Simulation summary

Crystal & Symmetry & System & Method & Remark & Result \\
\hline
BN & F-43m & Ru on B's site, charge +1, no free-carrier scattering, 1e20 defects/cm³ & r²SCAN + T-matrix and Boltzmann transport & this method missed its lab check on dopants that give free carriers; the defect's scattering is probably a little low & lattice thermal conductivity at 300 K (free paths limited by boundaries to 20 nm) 57.4 W/(m K); lattice thermal conductivity at 300 K (free paths limited by boundaries to 100 nm) 144 W/(m K); lattice thermal conductivity at 300 K (free paths limited by boundaries to 1000 nm) 247 W/(m K) \\
cubic TiN & Fm3̄m, #225 & vacancy-mediated migration of Co, occupying the N lattice site, associated with a missing N atom & r2SCAN & not checked against measurements & solute-vacancy binding energy (positive if they attract) 0.03 eV \\
Si-decorated Σ3(112)/[11̄0] STGB in fcc-Al & - & on Al sites, solute coverage 1.28 atoms/nm² & PBEsol + Landauer transport & the same calculation in r2SCAN missed its lab check on pure metals' clean boundaries; the solute changed the boundary's structure; may not be converged & specific resistance added to the clean boundary's -0.021 fΩ m²; specific resistance 0.275 fΩ m²; mean electron reflection probability 29.1 %; Landauer conductance per area 1.059 ×10¹⁵ S/m² \\
iodine transfer from adsorbed SiH₂I to the Si-terminated TiSi(210) surface (b < c < a setting) to form adsorbed SiH₂ & - & - & r²SCAN+rVV10//rev-vdW-DF2 & the same calculation in rev-vdW-DF2 missed its lab check; the saddle has no imaginary mode on a rigid slab & activation barrier from the adsorbed reactant 0.09 eV \\
β-phase Si₃N₄(0001) with surface group densities of 6.0 nm⁻² (NH₂) and 6.0 nm⁻² (NH) & - & reaction N-SiH2Cl* + NH3 → N-SiH2(NH2)* + HCl (co-reactant's ligand exchange; following N-H* + SiH2Cl2 → N-SiH2Cl* + HCl; the grafted Si is bonded to one NH of the surface), 1.50 nm² surface cell & r²SCAN+rVV10 & - & length of the new Si-N bond in the product 1.73 Å \\
reactant complex (RC) of the oxidative addition RhCl(CO)(g) + CH₄(g) → RhH(CH₃)Cl(CO)(g) & - & S = 1 & PW6B95-D3(BJ)//ωB97X-D3(BJ) & not checked against measurements; a structure keeps a stray imaginary mode & enthalpy at 298 K relative to the separated reactants -9.2 kJ/mol \\
a-InGaZnO₄ & - & H atom (neighbours In at 1.92 Å (which has 5 O), In at 1.97 Å (5 O); nearest O at 2.69 and 2.74 Å) at interstitial H (charge -1; as H on metal; nearest metals In at 1.9 Å, In at 2.0 Å, Zn at 3.3 Å, Zn at 3.3 Å and Ga at 3.3 Å) & HSE06 on r²SCAN geometries & such values missed their lab check, which had only other elements; a learned potential made the glass; usually not the lowest form at this charge & quadrupole coupling C_Q of ²H 0.053 MHz; field-gradient asymmetry η 0.23 \\
the gas-phase oxidative addition Pt(CH3)2(CO) + HCl → PtH(CH3)2Cl(CO) & - & - & CCSD(T)//ωB97X-D3(BJ) & the same calculation in ωB97M-V missed its lab check on activation energies; its basis overbinds saddles with such heavy atoms, so the barrier is probably too low & activation enthalpy at 298 K (from separated reactants, singlet path) -8.4 kJ/mol \\
amorphous In-Zn mixed oxide with a molar In-to-Zn ratio of 5:1 & - & O atom (bonded to 3 In and 1 Zn; 3.29 Å from the defect) at an O vacancy holding two H (charge +2; as one H on metal and a hydroxyl; the missing O was bonded to 3 In; nearest metals In at 2.1 Å, In at 2.1 Å, In at 2.3 Å, In at 3.4 Å and In at 3.6 Å) & r2SCAN & not checked against measurements; a learned potential made the glass; includes a lasting rearrangement of the glass; without the cell's charged background, about 0.2 eV higher per unit of positive charge; with the core hole its sign may differ & initial-state O 1s binding-energy shift (relative to its element's mean in the defect-free film) 0.25 eV; initial-state O 1s binding-energy shift (relative to the same atom without the defect) 0.26 eV \\
4H-SiC & P63mc & vacancy of Si, 4H polytype, charge -3, spin 1/2, on the quasi-cubic site of Si, about Cs symmetry, nucleus: Si with 4 C at 1.84 to 1.90 Å, 1.84 Å from the atom with the most spin & HSE06 & the isotropic part lacks core polarization & principal ²⁹Si hyperfine value (smallest in size) 29.5 MHz; principal ²⁹Si hyperfine value (middle in size) 31.0 MHz; principal ²⁹Si hyperfine value (largest in size) 33.2 MHz \\
fluorinated (1̄11) facet of m-HfO₂ carrying 18.3 F per square nanometre & - & top Hf atom (originally bonded to already come out onto the surface, 6.3 Å from its site, and has 6 F) carrying 2 dmae (the surface has 2 F fewer; dmae = 2-dimethylaminoethoxide), reconstructed surface, 1.31 nm² cell & r²SCAN+rVV10 & includes a rearrangement of the surface; the surface has many rebuilt forms, and lower ones may exist; the surface is metastable, as it has a lower form & Bader charge of the Hf atom 2.73 e; total Bader charge of the ligands -1.02 e; outward displacement of the Hf atom -0.01 Å; length of the Hf atom's shortest bond to the surface 2.13 Å; number of the Hf atom's remaining bonds to the surface 2 \\
reaction Ni(cyclo[CCHCHCHCH])(Cp)* → Ni(Cp)* + cyclo[CCHCHCHCH]* on Ni-terminated δ-Ni2Si(100) (axes b < a < c) & - & - & r²SCAN+rVV10//rev-vdW-DF2 & the same calculation in rev-vdW-DF2 missed its lab check & activation barrier from the adsorbed reactant 0.56 eV \\